DFT results

With r2SCAN, we obtain for AlSb (space group #194) (biaxially strained by -2% in the (0001) plane) a density of states within about 0.2 eV of the Fermi energy of 0.331 states/eV per atom, a Fermi velocity averaged over the Fermi surface of 7.680 10⁵ m/s and an average in-plane stress (tensile positive) of -1.538 GPa.

Calculations on LiCaRuGa3 (space group R3m) (+1.5% biaxial strain in the (0001) plane) with LDA yield a density of states within about 0.2 eV of the Fermi energy of 0.645 states/eV per atom.